Computed values

- deprotonation of [Sb(C2H3O2)(OH)2(H2O)] to [Sb(C2H3O2)(OH)3]⁻ and H⁺ in aqueous solution, ligand, in any protonation state: acetate: DLPNO-CCSD(T)/CBS//B3LYP-D4 plus ωB97M-V/SMD solvation with no outer waters and a literature proton hydration energy (remark: the same calculation in ωB97M-V/SMD missed its lab check; the method's mean absolute error on like measurements is 4.4 log units) pKa at 25 °C 7.6
- a-Ga2O3, Ga atom (neighbours O at 1.82, 1.85, 1.88 and 1.88 Å; nearest metal Ga at 2.90 Å; 3.18 Å from the defect) at an O vacancy holding one H (charge 0; as H on metal; the missing O was bonded to 3 Ga; nearest metals Ga at 1.8 Å, Ga at 1.8 Å, Ga at 2.5 Å, Ga at 3.1 Å and Ga at 3.4 Å): DFT-r2SCAN (remark: not checked against measurements; a learned potential made the glass; this method's Ga and In couplings were 30 to 70% too small in two measured radicals; the isotropic part lacks core polarization; this form is never the stable one in HSE06) isotropic ⁶⁹Ga hyperfine coupling 94.0 MHz, principal ⁶⁹Ga hyperfine value (smallest in size) 90.0 MHz, principal ⁶⁹Ga hyperfine value (middle in size) 90.0 MHz, principal ⁶⁹Ga hyperfine value (largest in size) 102 MHz
- wurtzite Al0.67Sc0.33N with La on 12.5% of the cation sites, stress-free, one quasi-random Al26Sc16La6N48 cell: DFT-HSE06 (remark: the same calculation in r2SCAN+rVV10 missed its lab check) optical permittivity perpendicular to c 5.25, optical permittivity along c 5.40
- the reaction H2* → 2 H* on Si-terminated tetragonal MoSi2(112) precovered with 14.5 O per nm², 1.24 nm² cell: rev-vdW-DF2 (remark: this method missed its lab check on clean surfaces' barriers; the layer has a lower arrangement that the search missed; the surface itself rearranges; may include a further rebuilding of the surface; it binds differently on the clean surface) energy of the transition state less that on the clean surface, both relative to the gas 0.37 eV
- deprotonation of [Al(C2HO4)(H2O)4]²⁺ in water to give [Al(C2O4)(H2O)4]⁺ and H⁺, ligand, in any protonation state: oxalate: ωB97M-V/SMD//B3LYP-D4 with 12 explicit outer waters (remark: this method missed its lab check; the method's mean absolute error on like measurements is 1.6 log units) pKa at 25 °C -6.4, standard Gibbs energy of reaction at 25 °C -36.4 kJ/mol
- one bismuth atom on an unsupported, defect-free monolayer of GaS, transition-state structure for through-plane migration across the sheet: r2SCAN+rVV10 deformation energy of the sheet 5.14 eV
- Al-terminated Al3Ti(110) slab carrying adsorbed Ti(CH3C(CH3)O): rev-vdW-DF2 (remark: this method missed its lab check) formation energy (against Ti(s), CH4(g), H2O(g) and H2(g)) 1.39 eV
- gas-phase dissociative electron attachment e⁻ + Sn(iPr) → Sn + iPr⁻: ωB97M-V//ωB97X-D3(BJ) (remark: not checked against measurements; an atom's spin-orbit lowering may be too small) thermochemical threshold energy at 0 K 2.13 eV
- self-standing TiO2(001) film of 6 cationic layers derived from the bulk brookite structure, Miller indices referred to a 9.2 × 5.4 × 5.1 Å cell, 7 H2O adsorbed per 50 Å² surface cell on each side: r2SCAN+rVV10 (remark: not checked against measurements) effective coordination number in cation layer 1 (counted from the surface, mean of both faces) 5.5, effective coordination number in cation layer 2 (counted from the surface, mean of both faces) 5.8, effective coordination number in cation layer 3 (counted from the surface, mean of both faces) 5.8
- Si3Ge (P-4m2) doped with arsenic to 2.5×10²⁰ cm⁻³ (2.08% of the germanium sites), non-SOC calculation, ordered alloy host at its undoped r2SCAN lattice constants, periodic neutral impurity array: DFT-r2SCAN (remark: the same calculation in HSE06 missed its lab check; the sampled k-points may miss some valleys) Fermi level above the valence band edge 0.769 eV, optical effective mass of the electrons 0.437 m_e, unscreened plasma energy 0.890 eV
- Si(111), with one H on each top Si atom, ordered monolayer of the alkene C10H20 (Si-H* + R-CH=CH2 → Si-CH2CH2R*, R = octyl), 3.13 molecules per nm², 2 per cell: r2SCAN+rVV10 on rev-vdW-DF2 geometries (remark: not checked against measurements) reaction energy per molecule (from the uncoated surface and the gas, negative if favourable) -1.98 eV
- wurtzite GaN with Sc on 12.5% of the cation sites, stress-free, one quasi-random Ga42Sc6N48 cell: DFT-HSE06 (remark: not checked against measurements) static permittivity perpendicular to c (at fixed strain) 9.68, static permittivity along c (at fixed strain) 11.09
- TiI(ads) → Ti(ads) + I(ads) on mixed N/Ti-terminated TiN(100): rev-vdW-DF2 (remark: this method puts whole depositions too far uphill) reaction energy (each species adsorbed separately) 0.89 eV
- gaseous La(iPrCp)3, name: tris(isopropylcyclopentadienyl)lanthanum: ωB97M-V//ωB97X-D3(BJ) (remark: not checked against measurements; far from the other functionals) vertical ionization energy 7.36 eV
- reaction CF3CH2OH(g) + e⁻ → CF3CH2⁺(g, rearranged) + OH(g) + 2e⁻, parent molecule: 2,2,2-trifluoroethanol: r2SCAN-D4//ωB97X-D3(BJ) thermochemical threshold energy at 0 K 12.79 eV
- sinoite (disilicon dinitride oxide), B–H defect pair (B_Si–H_i), charge -1, spin 1/2, about C1 symmetry, nucleus: O with 2 Si at 1.62 Å, 2.49 Å from the atom with the most spin: DD-PBE0 on HSE06 geometries (remark: this charge is never the stable one) isotropic ¹⁷O hyperfine coupling a -13.7 MHz, axial ¹⁷O hyperfine coupling b (A∥ = a + 2b) -3.11 MHz, quadrupole coupling eQVzz/h of ¹⁷O -5.46 MHz, net spin on the atom (in its Voronoi cell) 0.018 electrons
- gas-phase dissociative electron attachment e⁻ + SeH(vinyl) → Se(vinyl)⁻ + H: r2SCAN-D4//ωB97X-D3(BJ) (remark: not checked against measurements) thermochemical threshold energy at 0 K 1.00 eV
- the reaction CH3CH2CH2* → CH3CHCH2* + H* on Si-terminated C54-TiSi2(111): RPBE//rev-vdW-DF2 activation barrier from the adsorbed reactant 1.35 eV
- additional H adatom on Rh(211) already carrying 15.0 H atoms/nm², 1.07 nm² of surface per periodic cell: rev-vdW-DF2 (remark: this method missed its lab check on clean surfaces) formation energy (against H2(g)) -0.37 eV, change in adsorption energy from the clean surface (positive if weaker) 0.19 eV
- a-InGaZnO4, O atom (bonded to 2 Ga and 1 Zn; 3.47 Å from the defect) at interstitial H (charge -1; as H on metal; nearest metals Zn at 1.7 Å, Ga at 1.7 Å, Ga at 3.1 Å, In at 3.4 Å and In at 3.4 Å): LAK on r2SCAN geometries (remark: such values missed their lab check; a learned potential made the glass; usually not the lowest form at this charge; includes a lasting rearrangement of the glass) quadrupole coupling C_Q of ¹⁷O 4.41 MHz
- Cu + As system (two neutral atoms in free space), lowest state found, E(AB) − E(A) − E(B): scalar-relativistic LDA (remark: not checked against measurements) interaction energy (2 Å apart) -2.889 eV
- the reaction Ru(C6H6)(tmm)* → Ru(CH2C(CH)CH2)(C6H6)* + H* on Ru(0001) precovered with 12.6 O per nm², 1.59 nm² cell, tmm: trimethylenemethane: RPBE//rev-vdW-DF2 (remark: this method puts whole depositions too far uphill; includes a transfer of charge that depends on the cell, and is probably overstated) reaction energy (each species adsorbed separately) 2.32 eV
- B-Ta2O5 [C2/c], interstitial Mo: G₀W₀@r2SCAN + r2SCAN relaxation energies (remark: a lower state may be missing; less sure for a partly filled d or f shell; the host's gap is unsure; not converged with the cell's size; not checked against measurements) transition level above valence band (+1/0) 3.60 eV
- iPrOH adsorbed on bare MgO(100), molecular adsorbate, areal density 0.71 nm⁻²: HSE06-D3//r2SCAN+rVV10 adsorption energy (negative if bound) -0.90 eV
- gas-phase reaction Ru(cyclo[CHCHCHCHN])(EtCp) + Si(OH)(NH2)3 → Ru(OSi(NH2)3)(EtCp) + cyclo[CHCHCHCHNH], second reactant: a molecular model of a silanol on nitride; surface modeled: silicon nitride: transition-state theory with Eckart tunneling on ωB97M-V//ωB97X-D3(BJ) (remark: not checked against measurements; another of the model's groups binds in the highest saddle, which may lie too low; part of the path wasn't followed, so the barrier may be higher) log10 of the rate constant in cm³ molecule⁻¹ s⁻¹ (100 °C, high-pressure limit) -27.0, log10 of the rate constant in cm³ molecule⁻¹ s⁻¹ (200 °C, high-pressure limit) -24.8, log10 of the rate constant in cm³ molecule⁻¹ s⁻¹ (300 °C, high-pressure limit) -23.3, log10 of the rate constant in cm³ molecule⁻¹ s⁻¹ (400 °C, high-pressure limit) -22.3
- reaction H2O* + O* → 2 OH* on Sc/Si-terminated ScSi(010) (axes c < a < b): harmonic transition-state theory on optB88-vdW//rev-vdW-DF2 (remark: the same calculation in rev-vdW-DF2 missed its lab check on barriers) log10 of the backward rate constant in s⁻¹ (300 °C, per site at unit coverages) 3.1
- Fe + Lu system (two neutral atoms in free space), lowest state found, E(AB) − E(A) − E(B): scalar-relativistic MP2 (remark: not checked against measurements; less sure, as one determinant describes the pair poorly; far from CCSD(T), as second order isn't enough) interaction energy (1.4 Å apart) 8.099 eV, interaction energy (1.5 Å apart) 3.244 eV, interaction energy (1.6 Å apart) 2.394 eV, interaction energy (2 Å apart) 1.352 eV
- thermal ALD of RhSi on Si-terminated MnP-type RhSi(011) (axes b < a < c) from RhCp(CO)2, then SiCl4, then H2, doses: 10 Pa for 2 s then 100 Pa for 10 s then 100 Pa for 10 s, with 5 s purges: a mean-field microkinetic model on r2SCAN+rVV10//rev-vdW-DF2 (worse than guessing on published processes) (remark: this model missed its lab check; the model has no sink for the precursor's carbon, so any that stays limits growth; self-limited growth, off the film's composition) net Rh growth per cycle (400 °C) 1.1 atoms/nm², net Si growth per cycle (400 °C) 0.29 atoms/nm²
- bare (110) face of RuAl, N atom (bonded to 2 H, and to 2 Ru of the surface) of intact adsorbed NH2, surface coverage 1.00 nm⁻²: RPBE ΔSCF on r2SCAN+rVV10 geometries (remark: not checked against measurements) core-level N 1s binding-energy shift (relative to N bonded to 3 H in gaseous NH3, after adding the adsorbate-free surface's work function) -2.51 eV
- reaction Al(CH3CH(CH2)CH3)* + H* → Al* + CH3CH(CH3)CH3* on Al-terminated γ-TiAl(110): harmonic transition-state theory on rev-vdW-DF2 (remark: this method missed its lab check on barriers) log10 of the forward rate constant in s⁻¹ (200 °C, per site at unit coverages) -10.0, log10 of the forward rate constant in s⁻¹ (300 °C, per site at unit coverages) -6.0, log10 of the forward rate constant in s⁻¹ (400 °C, per site at unit coverages) -3.1, log10 of the backward rate constant in s⁻¹ (300 °C, per site at unit coverages) 1.0
- GaAs (gallium monoarsenide), antisite As on the Ga sublattice (As_Ga), overall spin moment 0 μB when the defect charge is +2, 1 μB when it is +1: DFT-HSE06 (remark: such barriers missed their lab check, and real ones can be far lower) Marcus capture barrier (electron capture at charge +2) 0.76 eV, classical capture barrier from the configuration-coordinate curves (hole capture at charge +1) 0.21 eV, Marcus capture barrier (hole capture at charge +1) 0.17 eV
- (10-10) surface of fluorinated wurtzite-type ZnO, 11.9 F atoms/nm², ligand transfer F* + NbCl5 → Cl* + NbFCl4, which hands Cl to a top Zn atom (originally bonded to 4 F and 1 O), simulation cell with a 1.34 nm² cross-section parallel to the surface: RPBE//r2SCAN+rVV10 (remark: r2SCAN+rVV10 missed its lab check on barriers; a higher saddle may lie on the way; a ligand has nearly transferred in the adsorbed state; a lower path may exist; much of the barrier may be the way back from a partly reacted state; the surface is metastable, as it has a lower form) activation barrier (from the adsorbed state) -0.04 eV